We ran PET-OMat-S (machine-learned potential) on Ca substituting for Ti in TiSi2 (P3212) (1 in 9) and found that its substitutional energy is 3.00 eV.
When a Sn atom occupying a Bi lattice site (site 3 of 4) in triclinic MgBi₄O₈ (P1, No. 1) (1/8 substitution) is calculated with PET-MAD-S 1.6 (machine-learned potential), the substitutional energy is -1.97 eV.